HSE06 hybrid DFT predicts that WMg$_{2}$CaN$_{4}$ (Pmn2$_{1}$) has a theoretical band-gap energy of 4.39 eV.

r2SCAN meta-GGA predicts that PdMnLi$_{3}$O$_{6}$ (C2) has a theoretical band-gap energy of 0.00 eV.

HSE06 hybrid DFT gives TlK$_{5}$Br$_{6}$ (C2/m) a theoretical band-gap energy of 5.05 eV.

r2SCAN meta-GGA predicts that Ca$_{5}$Ge$_{3}$ (I4/mcm) has a theoretical band-gap energy of 0.00 eV.

r2SCAN meta-GGA gives ScLi$_{8}$O$_{6}$ (R$\bar{3}$) a theoretical band-gap energy of 0.00 eV.

HSE06 hybrid DFT predicts that 1T-MnSe$_{2}$ (P$\bar{3}$m1) has a theoretical band-gap energy of 0.00 eV.

HSE06 hybrid DFT predicts that ZnPtCl6 (C2) has a theoretical band-gap energy of 3.17 eV.

HSE06 hybrid DFT predicts that SnAl$_{4}$Se$_{7}$ (Pc) has a theoretical band-gap energy of 3.21 eV.

HSE06 hybrid DFT gives C$_{2}$H$_{7}$N$_{7}$ (Pnma) a theoretical band-gap energy of 6.34 eV.

HSE06 hybrid DFT gives Rb2MoF7 (#31) a theoretical band-gap energy of 2.21 eV.

r2SCAN meta-GGA gives ZnNiTi (Cmcm) a theoretical band-gap energy of 0.00 eV.

GW (G0W0 from r²SCAN) gives Ga$_{2}$MgTe$_{4}$ (I$\bar{4}$) a theoretical band-gap energy of 2.58 eV.

HSE06 hybrid DFT gives MnZn$_{3}$F$_{8}$ (Cm) a theoretical band-gap energy of 4.44 eV.

r²SCAN+U+rVV10 gives NiMgCsCl$_{6}$ (C2) a theoretical band-gap energy of 0.50 eV.

r²SCAN+rVV10 predicts that AuRbTe (P6$_{3}$/mmc) has a theoretical band-gap energy of 0.00 eV.

HSE06 hybrid DFT predicts that ReMgSr$_{2}$O$_{6}$ (I4/m) has a theoretical band-gap energy of 0.84 eV.

HSE06 hybrid DFT gives CaNaF$_{3}$ (Pnma) a theoretical band-gap energy of 8.75 eV.

HSE06 hybrid DFT gives Ga$_{2}$AgTe$_{3}$I (Cm) a theoretical band-gap energy of 1.33 eV.

HSE06 hybrid DFT predicts that NH$_{4}$CrF$_{4}$ (P4$_{2}$/mbc) has a theoretical band-gap energy of 5.13 eV.

HSE06 hybrid DFT gives C$_{12}$H$_{10}$N$_{2}$PtS$_{2}$ (C2/c) a theoretical band-gap energy of 1.51 eV.

HSE06 hybrid DFT predicts that SnZnCu$_{2}$Se$_{2}$S$_{2}$ (Fmm2) has a theoretical band-gap energy of 0.83 eV.

r2SCAN meta-GGA gives ScPaS3 (Cmcm) a theoretical band-gap energy of 0.16 eV.

HSE06 hybrid DFT predicts that AuNaS$_{3}$ (C2/c) has a theoretical band-gap energy of 2.33 eV.

HSE06 hybrid DFT gives ThLiKBr$_{6}$ (P$\bar{3}$1c) a theoretical band-gap energy of 5.63 eV.